| Formula | Space group | Case | Method | Remark | Formation energy [eV/atom] | experiment |
|---|---|---|---|---|---|---|
| Pb2Sn2TeSSe2 | Cm, no. 8 | - | SevenNet-l3i5 (machine-learned potential) | doubtful: it includes the strain energy of another functional's geometry | -0.42 | - |
| Ba4NiSbO8 | Cmmm | - | DFT-r2SCAN | - | -2.44 | - |
| Fe2InSi | P4/mmm | - | DFT-PBEsol | - | -0.14 | - |
| In4Al2P5As | P3m1, no. 156 | - | DFT-PBEsol | - | -0.29 | - |
| Al4Te2SeS | R3m, no. 160 | - | r2SCAN+D3(BJ) | - | -0.62 | - |
| Rb2PbCl4 | C2/m, no. 12 | - | N12 | doubtful: it relaxed to a cell whose proportions differ from the given one's by over 8% | -1.57 | - |
| HfTiFe3Sb2 | R3m, no. 160 | - | DFT (LDA) | doubtful: it includes the strain energy of another functional's geometry | -0.49 | - |
| HfZrAg4 | Immm | - | MACE-MPA-0 (machine-learned potential) | - | -0.03 | - |
| K2TcF6 | P-3m1 | - | DFT-PBEsol | - | -2.43 | - |
| MgAlInPbO6 | R3, no. 146 | - | r2SCAN+rVV10 | - | -2.25 | - |
| Cu3AuAg6 | C2, no. 5 | - | DFT-PBEsol | - | 0.06 | - |
| ZnWO4 | C2/c | - | rev-vdW-DF2 | - | -2.05 | ZnWO4 (monoclinic, P2/c): formation enthalpy -1230.9 kJ/mol (298 K) |
| PbCdSnS3 | Imm2, no. 44 | - | PET-OMat-S (machine-learned potential) | - | -0.48 | - |
| AuBiTe | C2/c, no. 15 | - | DFT-HSE06 | - | -0.14 | - |
| Ni8AuCuSn2 | P3m1, no. 156 | - | MACE-MPA-0 (machine-learned potential) | - | -0.03 | - |
| LaY2In3Se6 | C2/m, no. 12 | C2/m chemical order, 56% hetero-pairs | DFT-r2SCAN | - | -1.53 | - |
| Ti6CSe2 | C2/m | - | TM | - | -0.87 | - |
| CsMg2Ca2As3 | Pmmm, no. 47 | - | DFT-HSE06 | doubtful: it includes the strain energy of another functional's geometry | -0.89 | - |
| Lu3ZnN | P4/mmm | - | DFT-r2SCAN | - | -0.86 | - |
| LaAu2ZnPb | P4/nmm, no. 129 | - | DFT-r2SCAN | - | -0.57 | - |
| Zr3HfCN3 | P4/mmm | - | DFT-r2SCAN | - | -1.76 | - |
| Ag2AlF5 | Immm, no. 71 | - | DFT-PBEsol | - | -2.25 | - |
| Ir2I5Br | Cm | - | DFT-HSE06 | doubtful: it includes the strain energy of another functional's geometry | -0.42 | - |
| Nb3GaN | Cmcm, no. 63 | - | DFT-r2SCAN | - | -0.81 | - |